beta-gallium oxide, defect pair of Ga-site Ca and an O monovacancy, charge +3, spin 1, on the Ga site with 4 O at a mean 1.84 Å and the O site with 3 Ga at a mean 1.91 Å, about C1 symmetry, nucleus: Ga with 4 O at 1.83 to 1.85 Å, 3.32 Å from the atom with the most spin / DD-PBE0 on HSE06 geometries / e²qQ/h for ⁶⁹Ga 15.9 MHz / integrated spin magnetization in the atom's Voronoi volume -0.003 electrons
wurtzite gallium nitride, defect pair of Ga-site Fe and N-site P, charge -1, spin 2, about Cs symmetry, nucleus: Ga with 3 N at 1.95 Å and 1 P at 2.20 Å, 3.75 Å from the atom with the most spin / PBEsol on HSE06 geometries / e²qQ/h for ⁶⁹Ga -10.3 MHz / integrated spin magnetization in the atom's Voronoi volume 0.008 electrons